K3Au3Sb2 in R-3m, temperature: 600, doping: 19 by r2SCAN → conductivity mass with 10¹⁹ electrons per cm³ at 600 K 0.25 mₑ, complexity factor with 10¹⁹ electrons per cm³ at 600 K 2.6, peak power factor with electrons at 600 K for 10 fs along the best axis 27.9 μW/(cm K²), conductivity mass with 10¹⁹ holes per cm³ at 600 K 0.61 mₑ, complexity factor with 10¹⁹ holes per cm³ at 600 K 1.4, peak power factor with holes at 600 K for 10 fs along the best axis 67.2 μW/(cm K²)
Mo3Re in Pm-3n by PBE → volume 16 Å³ per atom
AcNbO₄ in I4₁/a, #88 by G0W0 with spin-orbit coupling → calculated band gap 6.7 eV
NiBi₆I in C2/m, #12 by r²SCAN+rVV10, from the Fermi surface → mean plasma frequency 2.23 eV
LaLuHg₂ in P4/mmm, #123 by PBE → largest atomic moment 0.20 μB, magnetisation 0.00 T, size of the spin polarisation at Fermi level 0.0 %, lead of parallel spins over the best other order -2 meV per magnetic atom
K₂TiS₃ in Cmcm, #63 by r2SCAN → volume 27 Å³ per atom
Ni₃CdZn₂ in P4/mmm, #123 by linear response in PBEsol → electron-phonon coupling λ 0.13
YAgSb₂ in P4/nmm, #129 by isotropic Eliashberg theory in PBEsol → superconducting temperature by isotropic Eliashberg theory 0.0 K
ZrSe₂Cl₂ in C2/m, #12 by r²SCAN+rVV10 → density 4.28 g/cm³, energy above competing phases -9 meV/atom, cohesive energy 4.39 eV/atom
HfMoAl in Cmcm by r2SCAN → mean linear thermal expansion at 300 K in the full quasi-harmonic approximation by r2SCAN 7.0 10⁻⁶/K, share of the positive part of the expansion at 300 K that modes with a negative Grüneisen parameter cancel, by r2SCAN 0.0 %
LiCa₂Ta₃O₁₀ in I4̄m2, #119 by r2SCAN → magnetic moment 0.0 μB per atom
Tl₂CdSnTe₄ in I4̄2m, #121 by r²SCAN+rVV10 → density 7.31 g/cm³, energy above competing phases -17 meV/atom, cohesive energy 2.82 eV/atom
CaAg in Cmcm, #63 by r2SCAN → phonon-limited resistivity at 300 K 11 μΩ cm
NbSbS₂ in P6₃/mmc, #194 by r²SCAN+rVV10 → formation energy -0.9 eV per atom
BaSbSe₂I in Cmcm, #63, gap: HSE06, wavelength: 589, thickness: 500 by PBE with independent particles and HSE06's gap → electronic permittivity by independent particles 7.40
CaSnS₃ in R3̄, #148 by HSE06 → calculated band gap 2.7 eV; vs experimental value: CaSnS3 (orthorhombic, Pnma): band gap = 1.72 eV (film)